First-principles data

A neutral Cr_V center in TaV4Cr (space group F-43m) (24-atom supercell) was studied in PBE, where its D(E) averaged from about 0.4 eV below to about 0.4 eV above E_F equals 0.713 states/eV per atom.
A Fe_Al center in AlB2 (space group P6/mmm) (1-in-8 replacement) was studied in PBEsol, where its D(E) averaged from about 0.4 eV below to about 0.4 eV above E_F equals 0.182 states/eV per atom.
Within r2SCAN, a W_Ti center in ordered Zr0.5Ti0.5Si2 (space group F222) (doped with 25% tungsten) is found to have a D(E) averaged from about 0.4 eV below to about 0.4 eV above E_F of 0.266 states/eV per atom.
Within PBEsol, a neutral Si vacancy in Ti2SiGe (space group P-6m2) (36-atom cell) is found to have a D(E) averaged from about 0.4 eV below to about 0.4 eV above E_F of 0.683 states/eV per atom.